DFT results

- MnIrB2 [Amm2]: r2SCAN net magnetic moment μ 0.8 μB per atom